| Formula | System | Method | Remark | Result |
|---|---|---|---|---|
| amorphous InGaZnO4 of low density (4.75 g/cm³) | O atom (bonded to 1 In and 2 Zn; 3.29 Å from the defect) at interstitial H (charge -1; as H on metal; nearest metals In at 1.7 Å, Zn at 2.8 Å, Ga at 3.6 Å and Ga at 3.8 Å) | r2SCAN | not checked against measurements; a learned potential made the glass; usually not the lowest form at this charge; without the cell's charged background, about 0.2 eV higher per unit of positive charge; with the core hole its sign may differ | initial-state oxygen 1s core-electron binding energy minus its mean value in the film without defects -0.71 eV; initial-state oxygen 1s core-electron binding energy minus that of the same atom without the defect -0.13 eV |
| cyclo[CCHCHCHCH] adsorbed on Si-terminated C54-TiSi2(111) precovered with 8.8 Si per nm² | surface cell area 1.36 nm² | RPBE//rev-vdW-DF2 | the same calculation in rev-vdW-DF2 missed its lab check on clean surfaces | formation energy (reference species: CH₄(g), H₂(g)) 7.20 eV |
| Si(100)-(2×1):Cl with Cl–Si–Si–Cl dimers | Xe atom (no bond to the surface) of reacted XeF2 (split into Xe (with no bond to the surface) and 2 × F (on Si)), coverage 0.85 × 10¹⁴ cm⁻² | PBEsol ΔSCF on r2SCAN+rVV10 geometries | not checked against measurements; other products may be lower | XPS chemical shift of Xe 3d5/2 vs. Xe bonded to 2 F in XeF₂(g) -4.03 eV |
| monoclinic HfO₂ | H interstitial defect complexed with a N-on-O substitution (Hᵢ–N_O), oxygen site having 4 hafnium neighbours, mean distance 2.20 Å, excess of spin-up over spin-down worth 1 μB at charge -1 and 0 μB at charge -2, charge -1 relaxed to a metastable form | r2SCAN | one charge is never the lowest (negative U); the pair isn't bound at some charges; the host also self-traps holes; such energies were too low in their lab check | vertical emission energy for radiative hole capture at charge state -2 0.65 eV; vertical excitation energy from the VBM to the defect level, initial charge state -1 4.05 eV |